| formula | space group | case | functional | remark | result |
|---|---|---|---|---|---|
| interstitial hydrogen near the SiO2/Ge(001) heterointerface | - | host a-SiO2, depth from interface 2: 0.4 Å, bonded neighbors: 1 O at q = +1, 1 O at q = -1 | HISS | one site in one model; one charge is only metastable; the H stays a proton, with its electrons on the stack's own atoms; the same calculation in HSE06 missed its lab check | (+1/0) charge transition level above the Ge VBM 1.15 eV |
| missing O atom near the interface of a SiO2 film on Si(110) | - | a-SiO2 side, 2.6 Å from interface 2, site with 2 Si nearest neighbors | r²SCAN | one site in one model; a metastable level in HSE06; the carrier is trapped on other atoms nearby; its rebonding leaves an atom further out short of a bond; the same calculation in HSE06 missed its lab check | (+2/+1) charge transition level above the Si VBM 0.00 eV |
| amorphous SiO2 on amorphous InGaZnO4 | - | O atom (bonded to 2 Si at 1.79 to 1.91 Å and 1 In at 2.19 Å; 2.4 Å from the defect's centre; 0.4 Å into the amorphous SiO2 from the interface) at interstitial O (charge -2; 1.6 Å into the amorphous SiO2 from the interface) in a stack | HSE06 ΔSCF | atoms' shifts narrowly missed their lab check; one small model of the interface; includes a wider rearrangement of the stack; atoms move off their sites | O 1s BE shift vs. the same atom without the defect -2.66 eV |
| the reaction CHNH* → CNH* + H* on Al-terminated D023-ZrAl3(110) | - | - | harmonic transition-state theory on RPBE//rev-vdW-DF2 | a much lower path may exist | log10 k_fwd (s⁻¹) at 200 °C 0.2; log10 k_fwd (s⁻¹) at 300 °C 2.5; log10 k_fwd (s⁻¹) at 400 °C 4.2; log10 of the reverse rate constant in s⁻¹ at 300 °C, per site at unit coverages 9.1 |
| aluminum fluoride | - | struck Al lattice atom, α-AlF3, 6 F neighbours, 176-atom supercell at 0 K, PKA direction ≈3° from [11-20], 38° from the closest bond direction, impact parameter 0.2 Å with the Al atom 4.8 Å ahead, single trajectory at E_PKA = 61.6 eV | r2SCAN molecular dynamics | - | potential energy increase ΔU with respect to the ideal lattice after 406.91 fs 20.00 eV; potential energy increase ΔU with respect to the ideal lattice after 607.14 fs 15.94 eV |
| the reaction NiCp(NO)* → Ni(NO)* + (Cp)* on Ni-terminated δ-Ni2Si(100) (axes b < a < c) | - | - | harmonic transition-state theory on RPBE//rev-vdW-DF2 | an adsorbate's ring lies on the surface, and has nearly left its metal | log10 k_fwd (s⁻¹) at 200 °C 2.5; log10 k_fwd (s⁻¹) at 300 °C 4.4; log10 k_fwd (s⁻¹) at 400 °C 5.7 |
| rutile titanium dioxide | - | Pd_Ti defect, charge -2, spin 1, about D2h symmetry, nucleus: Ti with 6 O at 1.86 to 2.01 Å, 2.93 Å from the atom with the most spin, mean of 2 alike | HSE06 | not checked against measurements | C_Q(⁴⁷Ti) 26.5 MHz; electric field gradient asymmetry parameter 0.54 |
| adsorbate-free W(110) | - | C atom (bonded to 3 H and N; one of 9 alike) of intact adsorbed Ta(NMe2)5, adsorbate coverage of 0.88 per nm² | r2SCAN+rVV10 | partly dissociated, with a bond stretched by over 18%; at best metastable, as a reacted form is lower | distance from C to its nearest bonded H neighbour 1.09 Å; largest bonded C–H distance 1.11 Å; interatomic distance between bonded C and N atoms 1.46 Å; z coordinate relative to the highest non-hydrogen atom of the slab without adsorbate 2.8 Å |
| hafnium oxide | No. 29 | N_O-Ta_Hf pair, energetically preferred configuration in each charge state | r²SCAN | the supercell may bias an open shell's anisotropy; not checked against measurements | dE_f/dε_∥ ((001) biaxial strain, tension positive, charge state +1, E_F = E_VBM) 38 meV/%; formation energy strain slope, uniaxial tension ∥ [100], q = +1, E_F − E_VBM = 0 -7 meV/% |
| hexagonal lanthanum oxide | No. 164 | Fe_La defect, net magnetization 6 μB (q = +1), 5 μB (q = 0) | HISS | the host itself traps this carrier about as well; this method missed its lab check | (0/+) charge transition level above the VBM 1.25 eV; (0/+) charge transition level below the CBM 4.65 eV |
| O vacancy with Mg in place of Hf beside it near the interface of monoclinic HfO2(001) on amorphous SiO2 | - | located in the monoclinic-phase HfO2, 0.2 Å off interface #1 | TASK | one site in one model; a metastable level in HSE06; a nearby site is lower; a lower state of another sort isn't counted; the same calculation in HSE06 missed its lab check | defect level (+1/0) measured from the valence band edge of monoclinic HfO2 0.56 eV; defect level (0/-1) measured from the valence band edge of monoclinic HfO2 3.88 eV |
| amorphous mixed oxide of indium, gallium and zinc in the atomic proportions 3:2:1 | - | Ga atom (neighbours O at 1.87, 1.89 and 1.92 Å; H at 1.68 and 1.79 Å; nearest metal Ga at 3.15 Å; 1.59 Å from the defect) at an O vacancy holding two H (charge 0; as two H on metals; the missing O was bonded to 2 In and 2 Ga; nearest metals Ga at 1.6 Å, Ga at 1.9 Å, In at 2.9 Å, In at 3.4 Å and In at 3.5 Å) | HSE06 ΔSCF on r2SCAN geometries | not checked against measurements; a learned potential made the glass; includes a lasting rearrangement of the glass | core-electron binding energy shift ΔCEBE of Ga 2p from the Ga mean in the defect-free film 0.25 eV |
| amorphous Ga-Zn oxide (Ga:Zn = 2:1) | - | O atom (bonded to 1 Ga and 2 Zn; 3.77 Å from the defect) at interstitial H (charge +1; as a hydroxyl; nearest metals Ga at 2.5 Å, Zn at 2.6 Å, Ga at 3.2 Å, Zn at 3.3 Å and Ga at 3.3 Å) | HSE06 on r2SCAN geometries | such values missed their lab check; a learned potential made the glass; includes a lasting rearrangement of the glass | ¹⁷O quadrupole coupling C_Q (eQV_zz/h) 5.12 MHz |
| CH3N(CH)CH2 on Al/Ru-terminated RuAl(110) | - | - | r2SCAN+rVV10//rev-vdW-DF2 | the same calculation in rev-vdW-DF2 missed its lab check; the slab's lower magnetic state isn't used | reaction energy to form it from the gases CH4, NH3 and H2 3.18 eV |
| the reaction HCOOH* → HCOO* + H* on Ru(10-15) precovered with 1.8 PhEt per nm² | - | 1.69 nm² cell, PhEt: ethylbenzene | rev-vdW-DF2 | this method missed its lab check on clean surfaces' barriers | reverse barrier height, E_b,rev, from products at infinite separation on the surface 2.10 eV |
| amorphous indium-zinc oxide (5:1 In:Zn) | - | O atom (bonded to 4 In at 2.14 to 2.28 Å), pristine, quenched model 4 | r2SCAN with semicore states | such values missed their lab check; a learned potential made the glass; the sign means little, as η is near 1 | ¹⁷O quadrupole coupling C_Q (eQV_zz/h) -1.59 MHz |
| α-cristobalite SiO2(101) with 4.9 F per nm² | - | etch step (*O)2SiF2 + F(g) → (*O)SiF3 + *O• (F• breaking the Si-O back bond, from the Si side; once the site has reacted with 1 HF), 1.63 nm² cell | ωB97M-V//r2SCAN+rVV10 with a CCSD(T) cluster correction | this method missed its lab check on barriers; a barrierless path may exist; semilocal DFT tends to lower or remove radicals' barriers | activation energy E_a, referenced to the adsorbed state 0.25 eV; E_a,rev 0.87 eV; overall activation energy, taken as the largest climb from any state to a later one 0.32 eV |
| BH3* dissociation to BH2* + H* on I/Mo(321) with 6.3 I atoms/nm² | - | lateral cell area: 1.11 nm² | RPBE//rev-vdW-DF2 | - | transition-state energy relative to the adsorbed reactant 0.42 eV; reverse barrier height, E_b,rev, from products at infinite separation on the surface 0.80 eV; transition-state energy relative to that on the clean surface, both referenced to the gas phase 1.06 eV |
| interstitial-type O defect near the boundary of non-crystalline Al2O3 on non-crystalline InGaZn4O7 | - | 0.7 Å into the amorphous Al2O3 from interface 1, bonded to 1 Al + 3 Zn at charge +1, bonded to 1 Al + 1 Ga + 1 Zn at charge -2 | HSE06 | one site in one model; this method missed its lab check | A_iso(17O) of the atom with the highest spin population, q = -1 -32.4 MHz |
| Ga2O3 in the amorphous state | - | Ga atom (bonded to 4 O; 3.95 Å from the defect) at an O vacancy (charge +2; the missing O was bonded to 4 Ga; nearest metals Ga at 2.1 Å, Ga at 2.2 Å, Ga at 2.3 Å, Ga at 2.5 Å and Ga at 3.4 Å) | HSE06 on r2SCAN geometries | such values missed their lab check; a learned potential made the glass | ⁷¹Ga quadrupole coupling constant (C_Q) 9.1 MHz |
| polar orthorhombic (Pca21) HfO2 with Ca on 6.25% of the cation sites and compensating vacancies on 3.12% of the O sites | - | clamped to the polar phase's (001) plane at +2% biaxial strain, in its own lowest orientation, one quasi-random Hf30Ca2O62 cell | r²SCAN | not checked against measurements | energy relative to the polar o-phase (Pca2_1) film -18.4 meV per formula unit |
| tantalum phosphide | No. 109 | free-standing (001) nanofilm (thickness 1.14 nm), thickness: 8 atomic layers, termination: asymmetric (Ta on top), top-side adsorbate: ordered N at 9 atoms/nm², temperature: 300 K, transport axis: in-plane <100> with the lower conductance | r²SCAN | not checked against measurements | Sharvin conductance per unit width with E_F shifted by -0.2 eV 7.11 G₀/nm; Sharvin conductance per unit width with E_F shifted by -0.1 eV 6.36 G₀/nm; Sharvin conductance per unit width with E_F shifted by +0.1 eV 3.54 G₀/nm; Sharvin conductance per unit width with E_F shifted by +0.2 eV 2.90 G₀/nm |
| HZO | No. 7 | La_Zr-V_O pair, polar o-phase, (001) planes stacked Hf/Zr/Hf/Zr, q = 0, spin state S = 1/2, O site with a first shell of 1 Hf + 2 Zr at d_avg = 2.11 Å, local symmetry ~C1 | r2SCAN on HSE06 geometries | - | spin population summed over all Hf atoms 0.28 electrons; spin population summed over all La atoms 0.20 electrons; spin population summed over all O atoms 0.32 electrons; spin population summed over all Zr atoms 0.20 electrons |
| amorphous indium-gallium oxide (1:2 In:Ga) | - | In atom (bonded to 4 O and 1 H; to 5 O without the defect; 2.26 Å from the defect) at an O vacancy holding one H (charge +1; as H on metal; the missing O was bonded to 1 In and 3 Ga; nearest metals Ga at 1.9 Å, Ga at 1.9 Å, Ga at 2.2 Å, In at 2.3 Å and Ga at 3.4 Å) | r²SCAN | not checked against measurements; a learned potential made the glass; without the cell's charged background, about 0.2 eV higher per unit of positive charge; with the core hole its sign may differ | initial-state ΔBE(In 1s) vs. the In mean in the defect-free film 0.61 eV; initial-state contribution to the In 1s binding energy shift, referenced to the same atom with no defect present 0.47 eV |
| Zn-Zr co-doped h-BN-like AlN (8.33% Zn, 8.33% Zr of cation sites), constrained to be planar | - | pinned to the wurtzite polymorph's (0001) surface mesh, biaxial in-plane strain of -3%, cation disorder from a single Al40Zn4Zr4N48 SQS | LDA | not checked against measurements | total energy difference with respect to the wurtzite-phase film 565.2 meV per formula unit |
| SrTiO3 in the amorphous state | - | reaction Ti-O + H2 → Ti-H + H-O of one molecule with one Ti-O bond, at one 1.79 Å bond between the attacked Ti (bonded to 5 O) and the leaving O (bonded to 1 Ti and 3 Sr, at 108°, 119° and 131° to the bond), selected for its low transition state | r2SCAN+rVV10 | this method missed its lab check on reaction energies; a learned potential made the glass; other bonds change too; the search is unsure in glasses with a metal; reducing the cations instead may be far more favourable; the attacked bond doesn't fully break | reaction Gibbs energy at 25 °C and 1 bar partial pressure of each gas 0.79 eV; reaction Gibbs energy at 400 °C and 1 bar partial pressure of each gas 1.30 eV; reaction Gibbs energy at 900 °C and 1 bar partial pressure of each gas 1.97 eV |
| zinc oxide | No. 186 | wurtzite, [0001] tension at a fixed hydrostatic pressure of 8 GPa, other stress components relaxed, stress and strain relative to the hydrostatic state | r²SCAN | - | smallest zinc–oxygen separation at maximum stress between atoms that were neighbours at zero strain 1.98 Å; length of the longest original Zn–O bond at the stress maximum 2.19 Å |
| otherwise uncovered germanium (001) surface with 2×1 periodicity | - | reaction CH2CH(CH3)2* → H* + CH2C(CH3)2(g) (β-hydride elimination; the group's β H atom goes to a surface Ge atom that is two bonds from its site) at the two atoms of one dimer (Ge-CH2CH(CH3)2 and Ge-H), lateral cell area of 2.56 nm² | rev-vdW-DF2//r2SCAN+rVV10 | not checked against measurements | activation energy 1.35 eV; ΔE‡_rev (adsorbed products) 0.56 eV; energetic span of the reaction path, desorption included (largest rise from any state to a later one) 1.59 eV |
| Ti(NMe2)4 adsorbed on hydroxylated bixbyite In2O3(111), with 3.4 bridging OH per nm² | - | molecular adsorption, coverage 0.56 nm⁻² | RPBE-D3//r2SCAN+rVV10 | not checked against measurements; a bond of the surface opens | adsorption energy, defined as E(adsorbate/surface) − E(surface) − E(free adsorbate) -1.20 eV |
| CaMgSi2O6 in the amorphous state | - | one He atom, at one cell's bottleneck, in a ring of 3 Ca, 1 Mg, 2 Si and 6 O atoms, centred 1.56 Å from the nearest atom of the undisturbed glass, closest contact He to O 2.15 Å, at the transition state | r2SCAN+rVV10 | a learned potential made the glass; bonds of the glass change | atoms-in-molecules (AIM) charge on helium -0.03 e; max. glass-atom displacement 0.61 Å; ΔE_strain of the amorphous host 0.37 eV |
| Pca2₁ Hf0.5Zr0.5O2 with 3.12% Sr on cation sites, compensated by vacancies on 1.56% of O sites | - | (111) epitaxial film, biaxial strain of +1%, alloy modelled by one Zr16Hf15SrO63 SQS, spatially uniform switching via a tetragonal structure | LDA | not checked against measurements | polarization switching barrier 42.0 meV per formula unit; energy of the polarization-reversed state with respect to the starting state, for a fixed dopant arrangement 21.8 meV per formula unit; half of the polarisation reversal 2P_s along the c-axis 48.9 μC/cm² |
| polar orthorhombic (space group No. 29) Hf0.5Zr0.5O2 co-substituted with La (3.12% of cation sites) and Gd (3.12% of cation sites) plus compensating O-site vacancies (1.56% of O sites) | - | unstressed, one Hf15Zr15LaGdO63 SQS, uniform polarization inversion, SA-type oxygen displacement across the cation planes, Pbcm structure on the path | LDA | the same calculation in r2SCAN+rVV10 missed its lab check; real films switch at far lower fields | forward intrinsic coercive field (maximum-slope estimate from the switching path) 16.9 MV/cm; E_c,int from the path's maximum slope, backward direction 17.6 MV/cm |